DFT results

formula	symmetry	system	functional	remark	result
ZrNi4Cu	F-43m	neutral Zr-on-Cu antisite, 24-atom cell	HSE06	-	electronic DOS in a window of about ±0.4 eV centered on the Fermi energy 0.421 states/eV per atom
AuInSb	F-43m	neutral In-on-Au antisite, 48-atom cell	OFR2	-	electronic DOS in a window of about ±0.4 eV centered on the Fermi energy 0.519 states/eV per atom
rhombohedral Al<sub>2</sub>VTi<sub>4</sub>C<sub>3</sub>	R3m	Si<sub>C</sub> (site 2 of 3), sublattice concentration 1/12	r2SCAN	-	electronic DOS in a window of about ±0.4 eV centered on the Fermi energy 0.415 states/eV per atom
Ti2Ag	I4/mmm	Cu substituting for Ti, 1 in 18	HISS	-	electronic DOS in a window of about ±0.4 eV centered on the Fermi energy 0.403 states/eV per atom
Mg2Ni3B	R-3m	neutral B interstitial, 24-atom cell	LDA	-	electronic DOS in a window of about ±0.4 eV centered on the Fermi energy 0.416 states/eV per atom
Ti2VRuO6	R3	neutral Ti-on-Ru antisite, 40-atom cell	N12	-	electronic DOS in a window of about ±0.4 eV centered on the Fermi energy 0.650 states/eV per atom; degree of spin polarisation around E<sub>F</sub> 32.91 %; total magnetic moment per cell 10.42 μB; maximum local spin moment 1.950 μB
rhombohedral ZrHf<sub>3</sub>N<sub>3</sub>	R3m	B<sub>N</sub> (site 3 of 3), sublattice concentration 1/12	r2SCAN	-	electronic DOS in a window of about ±0.4 eV centered on the Fermi energy 0.427 states/eV per atom
monoclinic ZnZr<sub>4</sub>O<sub>2</sub>	P2<sub>1</sub>/m	V<sub>Zr</sub><sup>0</sup> (16-fold site), 28-site supercell	PBEsol	-	electronic DOS in a window of about ±0.4 eV centered on the Fermi energy 0.471 states/eV per atom
trigonal SnHfS<sub>2</sub>Te<sub>2</sub>	P-3m1	-	HSE06+D3(BJ)	doubtful	electronic DOS in a window of about ±0.4 eV centered on the Fermi energy 0.140 states/eV per atom
Sc5AuAl4	P4/mmm	-	LDA	-	electronic DOS in a window of about ±0.4 eV centered on the Fermi energy 0.717 states/eV per atom
trigonal PtTaS<sub>2</sub>Se<sub>2</sub>	P3m1	V<sub>Se</sub><sup>0</sup> (next to 3 Pt), 24-site supercell	LDA	-	electronic DOS in a window of about ±0.4 eV centered on the Fermi energy 0.391 states/eV per atom
orthorhombic V<sub>2</sub>CaB<sub>6</sub>	Immm	-	r2SCAN	-	electronic DOS in a window of about ±0.4 eV centered on the Fermi energy 0.292 states/eV per atom; G<sub>VRH</sub> 174.4 GPa; E<sub>Hill</sub> 408.7 GPa; VRH Poisson's ratio 0.172; polycrystalline P-wave velocity 10.55 km s⁻¹; aggregate shear-wave velocity V<sub>S</sub> 6.640 km s⁻¹
hexagonal Al<sub>5</sub>NiLa<sub>3</sub>	P-62m	Sn<sub>Al</sub> (6-fold site), x_Sn = 6.67%	v2-sregTM	-	electronic DOS in a window of about ±0.4 eV centered on the Fermi energy 0.639 states/eV per atom
trigonal Al<sub>6</sub>Au<sub>3</sub>Sr<sub>2</sub>	P31m	-	r2SCAN	-	electronic DOS in a window of about ±0.4 eV centered on the Fermi energy 0.389 states/eV per atom
NbWTi2C4	R-3m	neutral Nb vacancy, 32-atom cell	mTASK	-	electronic DOS in a window of about ±0.4 eV centered on the Fermi energy 0.241 states/eV per atom
cubic V<sub>7</sub>Ge	Pm-3	-	HSE06	-	electronic DOS in a window of about ±0.4 eV centered on the Fermi energy 0.664 states/eV per atom
monoclinic Bi<sub>2</sub>CuTi<sub>4</sub>	C2/c	-	r2SCAN	-	electronic DOS in a window of about ±0.4 eV centered on the Fermi energy 1.152 states/eV per atom
orthorhombic Cu2GeSe3	Imm2	As substituting for Se (next to 3 Cu and 1 Ge), 1 in 15	optB88-vdW	-	electronic DOS in a window of about ±0.4 eV centered on the Fermi energy 0.253 states/eV per atom
trigonal In<sub>3</sub>Ni<sub>2</sub>	P-3m1	-	WC	-	electronic DOS in a window of about ±0.4 eV centered on the Fermi energy 0.354 states/eV per atom
orthorhombic ReMoW<sub>2</sub>S<sub>8</sub>	Imm2	-	HISS	doubtful: the average over energy may be far from the value at the Fermi level itself, and can even change the other way	electronic DOS in a window of about ±0.4 eV centered on the Fermi energy 0.173 states/eV per atom
La2Ni4GaSi3	P-4m2	neutral Ga-on-Ni antisite (site 2 of 3), 30-atom cell	AM05	-	electronic DOS in a window of about ±0.4 eV centered on the Fermi energy 0.629 states/eV per atom
tetragonal RhNb	P4/mmm	-	sX-LDA	-	electronic DOS in a window of about ±0.4 eV centered on the Fermi energy 0.704 states/eV per atom
orthorhombic AlPtLa	Pnma	-	PBEsol	-	electronic DOS in a window of about ±0.4 eV centered on the Fermi energy 0.568 states/eV per atom
Mg2VO4	Fd-3m	Mn substituting for V, 1 in 4	r2SCAN	-	electronic DOS in a window of about ±0.4 eV centered on the Fermi energy 0.233 states/eV per atom; degree of spin polarisation around E<sub>F</sub> 96.69 %; total magnetic moment per cell 6 μB; maximum local spin moment 3.780 μB